DFT results

V_Ga^{×} (site 4 of 4) in trigonal In2Ga4PAs5 [P3m1, #156] (36-atom cell, from the pure elements) was studied in SevenNet-0 (machine-learned potential), where its energy of formation equals 1.91 eV.